formula, symmetry, theory, V/N [Å3/atom]
Nb3AsP2, C2, PET-OMat-S (machine-learned potential), 16.7